DFT results

[r2SCAN+rVV10] Ti2GeO6 in C2 (remark: doubtful: it includes the strain energy of another functional's geometry): GeO2–TiO2 mixing energy (P3221 endmembers as reference) = 3.743 meV atom⁻¹
[PBE+U] TiGe2O6 in C2 (remark: doubtful: it includes the strain energy of another functional's geometry): GeO2–TiO2 mixing energy (P3221 endmembers as reference) = -5.906 meV atom⁻¹